Computed values

When InAl2Sb3 (Imm2) is calculated with DFT-r2SCAN, the shear modulus (Hill average) is 28.86 GPa, the Young's modulus (Hill average) is 72.99 GPa, the Poisson's ratio (Hill average) is 0.265, the Vickers hardness (empirical estimate) is 4.358 GPa and the longitudinal speed of sound in a polycrystal is 4.367 km/s.
When MgZrN2 (P3m1) is calculated with PET-MAD-S 1.6 (machine-learned potential), the shear modulus (Hill average) is 72.21 GPa, the Young's modulus (Hill average) is 188.9 GPa, the elastic constant C11 is 318.5 GPa, the elastic constant C12 is 111.0 GPa, the elastic constant C13 is 68.03 GPa and the elastic constant C33 is 345.2 GPa.
When CoAgAl2 (Fm-3m) is calculated with PET-OMat-S (machine-learned potential), the shear modulus (Hill average) is 39.71 GPa, the Young's modulus (Hill average) is 108.0 GPa, the elastic constant C11 is 151.4 GPa, the elastic constant C12 is 118.0 GPa, the elastic constant C44 is 70.00 GPa and the Poisson's ratio (Hill average) is 0.360.
When AgPdSn (F-43m) (on the lattice of AgAuSn) is calculated with PET-OMat-S (machine-learned potential), the shear modulus (Hill average) is 6.94 GPa, the Young's modulus (Hill average) is 20.00 GPa, the elastic constant C11 is 65.16 GPa, the elastic constant C12 is 52.45 GPa, the elastic constant C44 is 7.36 GPa and the Poisson's ratio (Hill average) is 0.441.
When Sc2IrRuCo4C2 (I4/mmm) is calculated with PET-OMat-S (machine-learned potential), the shear modulus (Hill average) is 100.6 GPa, the Young's modulus (Hill average) is 260.2 GPa, the elastic constant C11 is 331.7 GPa, the elastic constant C12 is 146.5 GPa, the elastic constant C13 is 119.9 GPa and the elastic constant C33 is 460.0 GPa.
We ran PET-OMat-S (machine-learned potential) on NaInSnF6 (P312) and found that its shear modulus (Hill average) is 7.77 GPa, its Young's modulus (Hill average) is 20.62 GPa, its elastic constant C11 is 38.90 GPa, its elastic constant C12 is 22.04 GPa, its elastic constant C13 is 13.38 GPa and its elastic constant C33 is 19.66 GPa.
When La2GeBr2 (R-3m) is calculated with optB88-vdW, the shear modulus (Hill average) is 15.47 GPa, the Young's modulus (Hill average) is 38.79 GPa, the elastic constant C11 is 68.25 GPa, the elastic constant C12 is 19.00 GPa and the elastic constant C13 is 13.62 GPa.
We ran MACE-MPA-0 (machine-learned potential) on Ca3TaO6 (C2/m) and found that its shear modulus (Hill average) is 34.67 GPa, its Young's modulus (Hill average) is 93.27 GPa, its Poisson's ratio (Hill average) is 0.345, its longitudinal speed of sound in a polycrystal is 5.600 km/s, its transverse speed of sound in a polycrystal is 2.723 km/s and its elastic Debye temperature is 377.0 K.
We ran EAM (force field) on NiCu6 (R-3) and found that its shear modulus (Hill average) is 55.08 GPa, its Young's modulus (Hill average) is 145.6 GPa, its elastic constant C11 is 229.8 GPa, its elastic constant C12 is 98.32 GPa, its elastic constant C13 is 79.71 GPa and its elastic constant C33 is 247.1 GPa.
We ran MACE-MPA-0 (machine-learned potential) on Sc3GaO (C2/c) and found that its shear modulus (Hill average) is 33.40 GPa, its Young's modulus (Hill average) is 88.86 GPa, its energy relative to the Pm-3m structure is 101.5 meV/atom, its Poisson's ratio (Hill average) is 0.330, its longitudinal speed of sound in a polycrystal is 5.681 km/s and its transverse speed of sound in a polycrystal is 2.860 km/s.
When Lu4AlSiNO8 (P2_1/c) is calculated with MACE-MPA-0 (machine-learned potential), the shear modulus (Hill average) is 71.91 GPa, the Young's modulus (Hill average) is 185.8 GPa, the Poisson's ratio (Hill average) is 0.292, the longitudinal speed of sound in a polycrystal is 5.641 km/s, the transverse speed of sound in a polycrystal is 3.058 km/s and the elastic Debye temperature is 433.0 K.
When ordered Ta0.125Nb0.875 (I4/mmm) is calculated with PET-MAD-S 1.6 (machine-learned potential), the shear modulus (Hill average) is 13.41 GPa, the Young's modulus (Hill average) is 38.64 GPa, the elastic constant C11 is 124.8 GPa, the elastic constant C12 is 106.5 GPa, the elastic constant C13 is 93.53 GPa and the elastic constant C33 is 139.4 GPa.